DFT results

A Si atom (bonded to H and 2 N, and to O and Ru of the surface) of intact adsorbed SiH2(NMe2)2 on Ru(0001)-p(2×2)-O (θ = 1/4, hcp sites) (at a coverage of 0.99/nm²) was studied in r²SCAN+rVV10 (remark: at best metastable, as a reacted form is lower; a bond of the surface opens), where its d(Si–H) equals 1.50 Å, its shortest Si–N bond length equals 1.94 Å, its maximum bond distance r_max(Si–N) equals 1.96 Å, its bond length between adsorbate Si and surface O equals 1.65 Å, its bond length between adsorbate Si and surface Ru equals 2.64 Å and its vertical offset Δz from the highest non-H atom of the pre-adsorption surface equals 1.1 Å. A Si atom (in SiH3; bonded to 3 H, and to O of the surface) of the adsorbed product of the step O-H* + SiH3(NiPr2) → O-SiH3* + HNiPr2 on hydroxylated anatase TiO2(001), with 4.7 terminal OH per nm² (coverage 0.78 per nm²) was studied in r²SCAN+rVV10 (remark: the real surface's full reconstruction is left out; the product may have lower forms), where its d(Si–H) equals 1.48 Å, its bond length between adsorbate Si and surface O equals 1.66 Å and its vertical offset Δz from the highest non-H atom of the pre-adsorption surface equals 1.5 Å. A Si atom (in ClH2Si; bonded to 2 H and Cl, and to O of the surface) of reacted SiH2Cl2 (split into ClH2Si (on O) and Cl (on Al)) on OH-terminated α-Al2O3(1-102) with terminal and bridging OH densities of 4.1 and 4.1 nm⁻², respectively (at a coverage of 0.82/nm²) was studied in r²SCAN+rVV10 (remark: other products may be lower), where its d(Si–H) equals 1.47 Å, its d(Si–Cl) equals 2.07 Å, its bond length between adsorbate Si and surface O equals 1.65 Å and its vertical offset Δz from the highest non-H atom of the pre-adsorption surface equals 1.3 Å. Within r²SCAN+rVV10, a surface Si atom (bonded to H and 3 N; 0.5 Å above the adsorbate-free surface's top heavy atom) beside reacted SiH4 (split into SiH3 (on N) and H (on Si)) on bare β-Si3N4(10-10) (coverage 0.76 per nm²) (remark: other products may be lower) is found to have a d(Si–H) of 1.47 Å, a shortest Si–N bond length of 1.71 Å and a maximum bond distance r_max(Si–N) of 1.74 Å.